triclinic indium bismuth tantalum oxide (InBiTa2O8) [P-1, triclinic], (001) plane strained biaxially by -0.8%
functional: HSE06 hybrid DFT
theoretical band gap: 4.50 eV